[rev-vdW-DF2] CH3C(O)CHC(CH2)O adsorbate on Pt(111): shortest bond from adsorbate C to surface Pt = 2.11 Å, shortest bond from adsorbate O to surface Pt = 2.15 Å, longest C-C bond length within the adsorbate = 1.50 Å, longest C-O bond length within the adsorbate = 1.28 Å